MoWN4 (P-6m2), 2 + 2 superlattice
functional: r2SCAN meta-GGA
computed band gap: 1.08 eV

Er2B3C2 (Cmmm)
functional: SevenNet-0 (machine-learned potential)
VRH shear modulus G: 56.83 GPa
Young's modulus E in the Hill approximation: 149.0 GPa
highest zone-center phonon frequency of the computed cell: 1554 cm⁻¹
Voigt-Reuss-Hill Poisson ratio ν_VRH: 0.311
longitudinal sound velocity vl (polycrystalline): 5.107 km/s
transverse sound velocity vt of the polycrystalline aggregate: 2.675 km/s